orthorhombic Al₄NP₂Bi (Pmm2)
functional: HSE
remark: without LO-TO splitting
highest Γ-point phonon frequency: 480 cm⁻¹

hexagonal CsBeAs (P6₃/mmc)
functional: HSE
remark: doubtful: it includes the strain energy of another functional's geometry
E − E(C2/m): 113.3 meV per atom

orthorhombic Ba₂Rh₂Zn (Immm)
functional: r²SCAN
mean atomic volume: 24.6 Å³/atom

trigonal Zn₂SCl₂ (P3̄m1)
functional: LDA
mean atomic volume: 18.1 Å³/atom